DFT results

## PbO (Cmcm)
r2SCAN+rVV10 results
density: 9.70 g/cm³
energy above competing phases: 53 meV/atom
cohesive energy: 4.19 eV/atom
measured: PbO (litharge, P4/nmm): density = 9.14 g/cm³; PbO (phase not stated): cohesive energy = 661.5 kJ/mol (298 K)

## Cr₄FeMgO₈ (No. 216)
r²SCAN results
remark: the magnetic order is undecided
largest atomic moment: 3.22 μB
magnetisation: 0.16 T

## Ti₄MgN₅ (No. 12), spin-orbit: if heavy
r²SCAN results
logarithmic mean energy of the phonons that couple in r2SCAN, with any correction for spin-orbit coupling: 33.5 meV
London penetration depth without defects in r2SCAN, with any correction for spin-orbit coupling: 55 nm
coherence length without defects in r2SCAN, with any correction for spin-orbit coupling: 34 nm
spread of the superconducting gap over the Fermi surface in r2SCAN, with any correction for spin-orbit coupling: 38 %
product of λ and the phonons' mean square energy in r2SCAN, with any correction for spin-orbit coupling: 1270 meV²

## ScBi₃O₆ (No. 148)
r2SCAN+rVV10 results
remark: with a line 99% as strong at 307 cm⁻¹
strongest infrared line: 140 cm⁻¹

## Li5ZnTl (R3m)
r²SCAN results
spin polarisation of the current, negative for the minority spin: 0.00 %
lowest plasma frequency of any direction: 5.92 eV
highest plasma frequency of any direction: 6.24 eV
resistivity times mean free path: 11.4 10⁻¹⁶ Ω m²
resistivity times mean free path, along the best axis: 11.3 10⁻¹⁶ Ω m²
resistivity times mean free path, along the worst axis: 11.5 10⁻¹⁶ Ω m²

## orthorhombic Fe3B (Pnma), (100) surface
r²SCAN results
surface energy: 2.9 J/m2

## Li2AgSn (F-43m)
r²SCAN results
spin polarisation of the current, negative for the minority spin: 0.00 %
lowest plasma frequency of any direction: 6.66 eV
highest plasma frequency of any direction: 6.66 eV
resistivity times mean free path: 12.1 10⁻¹⁶ Ω m²
resistivity times mean free path, along the best axis: 12.1 10⁻¹⁶ Ω m²
resistivity times mean free path, along the worst axis: 12.1 10⁻¹⁶ Ω m²

## AlMgAsSe (No. 160)
r²SCAN results
magnetic moment: 0.0 μB/atom

## Cu₄NaSb₂ (No. 166)
rev-vdW-DF2 results
magnetic moment: 0.0 μB/atom

## GaS₂ (No. 2)
r2SCAN+D4 results
volume: 22 Å³/atom

## SrSb₃O₆ (No. 148)
GGA-PBEsol results
density: 6.17 g/cm³
energy above competing phases: 201 meV/atom
states at Fermi level: 0.26 per eV per atom

## NbZr₄C₅ (No. 139)
r²SCAN results
plasma energy in r2SCAN: 4.35 eV
resistivity at 300 K of a square wire 8 nm wide in r2SCAN: 30.2 μΩ cm
phonon-limited resistivity at 77 K by Ziman's formula in r2SCAN: 2.82 μΩ cm
Drude lifetime of the electrons at 300 K in r2SCAN: 9.7 fs
rise of the phonon-limited resistivity with temperature at 300 K in r2SCAN: 0.440 % per K
ratio of the highest to the lowest resistivity by direction in r2SCAN: 1.34